ordered Cd0.2Zn0.8Te0.1S0.5Se0.4 (Pm) by r2SCAN (remark: doubtful: it includes the strain energy of another functional's geometry) -> formation energy referenced to the Cm phases of CdZn4S3Se2 and CdZn4Te3Se2 1.357 meV/atom